DFT results

## NiGa2S4 (nickel gallium sulfide) (space group C2/m), ε_biax = -4.5% in the (001) plane, all other strains zero
r2SCAN+D3(BJ) results
magnetic moment per atom: 0.0 Bohr magnetons per atom

## Mg4Ce2PtCu (space group Amm2), +3.38% shear strain between [100] and [010]
PBEsol+SOC results
magnetic moment per atom: 0.2 Bohr magnetons per atom

## cubic perovskite VSrO3, +1.5% [110] uniaxial strain, lateral dimensions fixed
GGA-PBEsol results
remark: doubtful
magnetic moment per atom: 0.1 Bohr magnetons per atom

## TiCo4Ge3 (space group I4/mmm)
optB86b-vdW+SOC results
magnetic moment per atom: 0.3 Bohr magnetons per atom

## Np-Bi compound NpBi2 (space group Cmce)
LDA results
magnetic moment per atom: 1.3 Bohr magnetons per atom

## lanthanum chromium iridium phosphide (La2CrIr3P4) (space group P-4m2)
GGA-PBEsol results
magnetic moment per atom: 0.3 Bohr magnetons per atom

## calcium scandium iron oxide (CaSc2FeO6) (space group R-3)
WC results
magnetic moment per atom: 0.2 Bohr magnetons per atom

## barium titanium aluminum oxide (BaTi2AlO6) (space group Cm), ε_[001] = +1%, uniaxial
r²SCAN results
magnetic moment per atom: 0.1 Bohr magnetons per atom

## Pt7Ni (space group Fm-3m), -3% uniaxial strain along [111]
mBEEF results
magnetic moment per atom: 0.3 Bohr magnetons per atom

## Ba2Fe2O5 (space group P4/mmm)
HISS results
remark: not the ground state
magnetic moment per atom: 1.1 Bohr magnetons per atom

## ordered Hf0.5Zr0.5Mn2 (space group F-43m), parallel (FM) spin order
GGA-PBEsol results
magnetic moment per atom: 0.5 Bohr magnetons per atom

## NiSbO2 (space group C2221), ferromagnetic configuration
HSE results
magnetic moment per atom: 0.3 Bohr magnetons per atom

## Heusler TiCo2Sn (space group Fm-3m), -1.5% biaxial strain in the (110) plane
rSCAN results
magnetic moment per atom: 0.5 Bohr magnetons per atom
experiment: unstrained TiCo2Sn (L2_1, Fm-3m): saturation moment per atom 0.482 μB

## half-Heusler MnNiSb (space group F-43m), ε_biax = +2.25% in the (001) plane, all other strains zero
r²SCAN results
magnetic moment per atom: 1.4 Bohr magnetons per atom
experiment: unstrained MnNiSb (C1b, F-43m): saturation moment per atom 1.28 μB

## Cr-Pt-Cu compound Cr3Pt4Cu (space group P4/mmm)
LDA results
remark: not the ground state; doubtful
magnetic moment per atom: 0.0 Bohr magnetons per atom

## sodium lithium molybdenum oxide (NaLi2MoO4) (space group P-421m)
LDA results
magnetic moment per atom: 0.1 Bohr magnetons per atom